formula  symmetry  system  method  remark  result
carbon  Fd-3m, No. 227  nitrogen interstitial (N$_{i}$), charge +1, C2 but nearly C2v symmetry, local vibrational mode: the 2nd highest of 3, mostly of atoms other than the defect's N  PBEsol at r2SCAN's lattice  -  wave number within the harmonic approximation 1546 cm⁻¹
reaction Si2* → 2 Si* on Si-terminated tetragonal WSi2(112)  -  -  rev-vdW-DF2  not checked against measurements; the surface itself rearranges  reaction energy at infinite separation of the adsorbed species 0.19 eV
reaction cyclo[CCCHCHCH]* → CCHCHCHC* on Si-terminated C49-TiSi2(021) (axes a < c < b)  -  -  RPBE//rev-vdW-DF2  a much lower path may exist  activation energy from the adsorbed reactant 1.25 eV
bare Ru(0001) substrate  -  ordered monolayer of the thiol C11H25NS (R-SH → RS* + ½ H2, R = 11-aminoundecyl), 3.97 molecules per nm², 1 per cell  r2SCAN+rVV10 on rev-vdW-DF2 geometries  not checked against measurements  monolayer formation energy per molecule from the uncoated substrate and the vapor (negative values favorable) -3.34 eV; substrate work function before coating 5.17 eV